Task: estimate the PBE result for Mg2ZnS3 [Immm].
Answer: lowest optical phonon at the zone centre (negative if imaginary) 54.78 cm⁻¹ and mean electronic relative permittivity 6.625

Task: estimate the PET-OMat-S (machine-learned potential) result for RuPdSi2 [Pmn2_1].
Answer: lowest optical phonon at the zone centre (negative if imaginary) 107.8 cm⁻¹